TiCdAl2As4 (121) (I-4, no. 82) / r²SCAN (remark: may be polar) / surface energy γ 0.84 J m-2
Bi2S3 (332) (Ia-3, no. 206) / r²SCAN+rVV10 / surface energy γ 0.44 J m-2
W2Ni2Pd3 (Immm, no. 71) / r²SCAN / mass density 13.87 g/cm^3 / cohesion energy 5.36 eV/atom / electronic density of states at the Fermi level N(E_F) 0.734 per eV per atom
LiPrSiO4 (I-4, no. 82) / HSE (remark: 4f levels left out) / calculated E_gap 6.46 eV
RaSn2Se5 (Pbam), (110) surface / r²SCAN+rVV10 / ionisation energy 4.91 eV
AcNiRu (Imma) / r²SCAN / mass density 11.33 g/cm^3 / energy relative to competing phases 109 meV atom⁻¹ / cohesion energy 4.87 eV/atom / electronic density of states at the Fermi level N(E_F) 0.76 per eV per atom
SrAu2Al2 (P4/nmm, no. 129) / r²SCAN / magnetization M 0.00 μB/atom
CsRb2As2Cl9 (P-3m1, no. 164), substitutional S impurity at the Cl site (S(Cl)) / the study of a defect (r²SCAN+rVV10, against HSE06's band edges) / E_form (mid-gap Fermi level, growth conditions favoring the defect) 0.04 eV
K2Ba3Hf2O5ClF5 (P4/nmm, no. 129) / r²SCAN+rVV10 / mass density 5.67 g/cm^3 / energy relative to competing phases 31 meV atom⁻¹ / cohesion energy 5.96 eV/atom
MnIrGa (P63/mmc) / r²SCAN / magnetization M 0.00 μB/atom
NaAlSiSe4 (I-4) / r²SCAN, without spin-orbit coupling, over all directions / electron band mass 0.77 m₀
PX-phase PbTiO3 / r²SCAN / mass density 6.84 g/cm^3 / cohesion energy 5.74 eV/atom; vs observed: PbTiO3 (tetragonal, P4mm): density 7.999 g/cm³ (single crystal)